Simulation summary

Within r2SCAN, of the electrons alone, at long wavelengths, ordered SrI1.5Br0.5 (space group P21) is found to have an optical anisotropy Δn of 0.010 and an index of refraction (n) of 1.896.
Within r2SCAN+rVV10, AgHg2AsI2 (space group I-42d) is found to have a volume per atom of 32.5 A^3/atom.
Within r2SCAN+rVV10, the cesium gold selenide Cs3Au3Se4 (space group C2/m) is found to have a volume per atom of 34.8 A^3/atom.
Within r²SCAN, the barium arsenide Ba2As (space group R-3m) is found to have a bulk resistivity at room temperature of 22.5 uOhm cm.
Within r2SCAN with spin-orbit coupling, InSnSeBr (space group Pmn21) is found to have a VBM spin splitting (r2SCAN) of 5 meV, a conduction-band-edge spin splitting calculated with r²SCAN of 7 meV and a ΔE_valley (VBM, r2SCAN) of 0.000 meV.
Ca3(PO4)2 (space group R-3m) was studied in r²SCAN, where its magnetic moment equals 0.00 μB per atom.
Within r2SCAN, of the electrons alone, at long wavelengths, KSbS2 (space group C2/c) is found to have an optical anisotropy Δn of 0.708 and an index of refraction (n) of 2.310.
Within r2SCAN+rVV10, AgPO3 (space group P21/c) (no spin) is found to have an enthalpy of formation of -1.68 eV atom⁻¹.
Within r2SCAN+rVV10, the cesium palladium arsenide Cs2PdAs2 (space group Cmcm) is found to have a calculated density of 5.23 g/cm3 and a cohesive energy Ec of 3.08 eV atom⁻¹.
Within r²SCAN, Hg3ZnS2Cl4 (space group P63mc) is found to have a calculated density of 5.64 g/cm3, a decomposition energy (negative if stable) of 4 meV atom⁻¹ and a cohesive energy Ec of 2.19 eV atom⁻¹. Measurements on Hg3ZnS2Cl4 (hexagonal) find a density of 5.861 g/cm³ (calculated from lattice parameters, X-ray).
Within r²SCAN, Cs2CuP (space group Cmcm) (temperature: 300) is found to have a largest principal value of the r2SCAN BTE lattice thermal conductivity tensor at 300 K of 0.74 W m⁻¹ K⁻¹, a lattice thermal conductivity along the least conductive direction at 300 K (BTE, r2SCAN) of 0.54 W m⁻¹ K⁻¹, a κph anisotropy ratio (max/min, 300 K, r2SCAN-BTE) of 1.38, a lattice contribution to the thermal conductivity at 300 K (directional average, single isotope per element, r2SCAN + BTE) of 0.61 W m⁻¹ K⁻¹, a r2SCAN average phonon linewidth-to-frequency ratio at 300 K of 6.6 % and a r2SCAN coherence fraction κC/(κP + κC) at 300 K of 22 %.
the cesium beryllium indium fluoride CsBeInF4 (space group Pnma) was studied in r2SCAN+rVV10, where its calculated density equals 4.56 g/cm3, its decomposition energy (negative if stable) equals 65 meV atom⁻¹ and its cohesive energy Ec equals 4.48 eV atom⁻¹.
CaSn3GeTe5 (space group Cm) was studied in r2SCAN+rVV10, where its largest principal effective mass of holes equals 1.54 m_e, its separation ΔE between the top valence band and the next lower band at the hole band edge equals 0.67 eV, its smallest vertical gap to the next band up among states near the conduction band edge equals 0.21 eV, its minimum splitting between the top two valence bands near the VBM equals 0.46 eV and its maximum electron or hole effective mass over all directions equals 1.54 m_e.
the lead bromide PbBr2 (space group Fm-3m) was studied in r²SCAN, where its effective mass of electrons equals 0.41 m_e.
Within HSE, BiF3 (space group Fm-3m) is found to have a theoretical bandgap of 5.98 eV.
the potassium mercury oxide K2HgO2 (space group I4/mmm) was studied in r2SCAN+rVV10, where its lowest optical phonon frequency equals 78 cm⁻¹, its highest zone-centre phonon wavenumber with the longitudinal-optical (LO) correction equals 702 cm⁻¹ and its frequency of K vibrating in phase with its periodic images equals 141 cm⁻¹.